Computed values

Compound; Space group; Case; Theory; Remark; Result
clean GaN(101̄0) slab; -; "surface N atom (bonded to 3 Ga, and to Ge of the adsorbate; level with the adsorbate-free surface's top heavy atom) beside reacted GeH4 (split into GeH3 (on N) and H (on Ga)), adsorbed at an areal density of 1.01/nm²"; PBEsol ΔSCF on r2SCAN+rVV10 geometries; "its lab check passed, but had no case like this; other products may be lower"; "N 1s core-level binding energy (CLBE, from the surface's pre-adsorption vacuum level, aligned to one measured peak) 402.61 eV; XPS chemical shift of N 1s from the substrate component 0.53 eV"
unsupported 6-cation-layer (010) slab cleaved from ferroelectric o-ZrO₂ (Pca21); -; c is the polar axis, 2×1 cell, bare, 2 Y substituting Zr plus 1 missing O per 54 Å² cell, in the film's middle layers; r2SCAN+rVV10; "not checked against measurements; the doped film is only metastable; the k-mesh can miss a band edge"; "IP (surface with the higher vacuum level) 8.00 eV; depth of the valence band maximum below the lower of the two surface vacuum levels 7.87 eV; electron affinity of the surface with the higher vacuum level 4.42 eV; electron affinity χ at the face with the lower vacuum level 4.29 eV; theoretical band gap Eg (counting any surface states) 3.58 eV"
short-circuited capacitor of tetragonal P4mm PbTiO₃ (001) between a SrO-terminated SrRuO₃(001) bottom electrode and a Pd(001) top electrode; -; 17 cation planes, TiO₂-terminated, cubic perovskite SrRuO₃ and fcc Pd electrodes strained to the film, abrupt single-domain model, P down, away from the top interface; r2SCAN+rVV10; "the same calculation in HSE06 missed its lab check; carriers spilled into the film in r2SCAN+rVV10, so barriers and fields reflect a pinned band edge, not the interface"; "electron Schottky barrier height with polarization pointing away from the interface 0.96 eV; n-type Schottky barrier with polarisation pointing towards the interface -0.36 eV; hole barrier height for polarization directed away from the interface 1.02 eV; hole barrier height for polarization directed toward the interface 2.34 eV"
clean Mo(110) surface; -; "C atom (in C2H6Al; bonded to 3 H and Al, and to Mo of the surface) of the adsorbed product of the step AlHMe2 → AlMe2* + H*, adsorbed at an areal density of 0.89/nm²"; PBEsol ΔSCF on r2SCAN+rVV10 geometries; "its lab check passed, but had no case like this; the product may have lower forms"; C 1s BE (vs. EF, one-point calibration to experiment) 283.46 eV
monoclinic HfO₂; -; Ba–Sr complex (Ba_{Hf}–Sr_{Hf}), charge -2, on the O site with 3 Hf at 2.04 to 2.14 Å, atom: Sr with 7 O at 2.27 to 2.88 Å, part of the defect; PBEsol ΔSCF on r2SCAN geometries; such values missed their lab check, which had only other elements; Sr 3d core-level shift with respect to Sr_Hf in the -2 charge state 0.70 eV
alpha-Al₂O₃; -; Zn–vacancy complex (Zn_{Al}–V_{O}), lowest-energy configuration for each charge state; r2SCAN; not checked against measurements; "minimum eigenvalue of the elastic dipole tensor P(q = +1), electron chemical potential at the VBM (positive for a defect that expands the host) 3.3 eV; second-largest principal value of the elastic dipole tensor Pij at q = +1 with the Fermi level at the valence band edge (positive sign for expansion) 9.0 eV; largest eigenvalue of the defect force-dipole tensor at charge +1, with the Fermi level at the valence band edge (positive when the defect expands the lattice) 14.0 eV"
F diffusion along the coincidence interface of Rh(111) with TiN(001); -; 16:11 coincidence cell, rotation angle 4.3°, TiN strained by 2.4% and -0.8%; PBEsol; "the same calculation in r2SCAN missed its lab check; an idealized interface"; segregation energy referenced to the solute's lowest-energy site in bulk Rh (negative values favor segregation) -2.59 eV
reaction Hf(CH3O)(MeCp)(CH3)* → Hf(MeCp)(CH3)* + CH3O* on Si-terminated HfSi(210) (axes b < c < a); -; -; harmonic transition-state theory on RPBE//rev-vdW-DF2; -; "log10 of the forward rate constant in s⁻¹ at 200 °C -1.4; log10 of the forward rate constant in s⁻¹ at 300 °C 1.1; log10 of the forward rate constant in s⁻¹ at 400 °C 2.8; log10 of the reverse rate coefficient in s⁻¹ per surface site at 300 °C, for unit coverages of the reacting species 2.0"
hydroxylated (101) face of α-cristobalite SiO₂ with 4.9 OH nm⁻² present as single silanols; -; "band of the Si-O stretch of OH bonded to Si (mixed with the bend of OH bonded to Si; motion of the slab's own bonds; the lower in wavenumber of 2 such; one mode per cell) at the reacting site before the step O-MoCl4* + N2H4 → O-MoCl3(NHNH2)* + HCl (earlier: MoCl5 binds at O-H and loses Cl as HCl), slab model with a cell area of 1.6 nm²"; rev-vdW-DF2; not checked against measurements; per-cell infrared absorption intensity for light polarized normal to the surface 11 km/mol
bare (101̄0)-oriented β-Si₃N₄ surface; -; intact adsorbed H2O, adsorbed at an areal density of 0.76/nm²; r2SCAN on r2SCAN+rVV10 geometries; -; adsorbate-induced vacuum level shift relative to the adsorbate-free surface -1.13 eV
hydroxyl-terminated β-Ga₂O₃(010), 5.8 terminal OH and 5.8 bridging OH per nm²; -; reaction O-H* + Ga(tBu)3 → O-Ga(tBu)2* + isobutane (first ligand exchange), 1.37 nm² simulation cell; transition-state theory on ωB97M-V//r2SCAN+rVV10; "r2SCAN+rVV10 missed its lab check on barriers; a lower path may exist"; "base-10 logarithm of the rate constant (s⁻¹) at 100 °C, with the adsorbed state as the initial state -1.0; base-10 logarithm of the rate constant (s⁻¹) at 200 °C, with the adsorbed state as the initial state 2.0; base-10 logarithm of the rate constant (s⁻¹) at 300 °C, with the adsorbed state as the initial state 3.9; base-10 logarithm of the rate constant (s⁻¹) at 400 °C, with the adsorbed state as the initial state 5.3"
rutile-phase TiO₂ containing 2 Ga and 1 W in place of Ti atoms per 16 formula units; -; energetically lowest arrangement found, zero-stress geometry, Fmm2, a_rutile ≤ b_rutile (ideal rutile cell); r2SCAN+rVV10; "not checked against measurements; undoped rutile TiO2 comes out much too soft; includes local shifts around the defects"; "average Ti polar off-centering along a 0.000 Å; mean polar off-centring of titanium along the b axis 0.000 Å; average c-axis polar displacement of titanium atoms 0.011 Å"
a-In-Ga-O (cation ratio In:Ga = 3:1); -; "In atom (bonded to 5 O; 3.45 Å from the defect) (the lower in coupling of 2 such) at an O vacancy with one H 3.7 Å away (charge -1; as H on metal; the missing O was bonded to 2 In and 1 Ga; the metals nearest to the vacant site are In at 2.0 Å, In at 2.0 Å, In at 3.4 Å, In at 3.4 Å and In at 3.5 Å)"; LAK on r2SCAN geometries; "such values missed their lab check, which had only other elements; a learned potential made the glass; metals trap two of the electrons, and in HSE06 such forms are almost never as stable as charge +1; the sign means little, as η is near 1"; ¹¹⁵In C_Q 189 MHz
hexagonal AlN; P6₃mc, No. 186; interstitial O at the threading mixed (a+c) dislocation, b = 1/3⟨11-23⟩, line direction [0001], slip plane (11̄00), lowest-energy core found, one defect every 10.0 Å along the line; HSE06 on r2SCAN geometries; not checked against measurements; charge transition level ε(0/-2) in the bulk, relative to the VBM 3.32 eV
Si–N scission of a water-solvated silicon nitride cluster (Si(NH₂)₂(OH)-NH₂) by H₃PO₄ in combination with the H₃O⁺ cation; -; extra explicit H2O: 3, etchant: 1 mol/L, preassociated, mechanism: associative; PBE0-D3(BJ)/SMD//B3LYP-D4; "this method missed its lab check; ωB97M-V's Si-N barriers are far below those from measured etch rates"; "largest free energy barrier at 25 °C measured from the reactants or any preceding minimum 45.5 kJ mol⁻¹; log10 of the Eyring rate constant per bond (s⁻¹) at 25 °C and 1 M preassociated etchant 4.8"
zinc-blende GaAs; F-43m; Ta on Ga's site, charge +1, spin 1/2, about D2d symmetry, nucleus: As with 4 Ga at 2.45 to 2.46 Å, 4.7 Å from the atom with the most spin, mean of 8 alike; HSE06; -; "CQ(⁷⁵As) 6.91 MHz; η 0.69; ∫(ρ↑ − ρ↓) dV over the atom's Voronoi cell 0.001 electrons"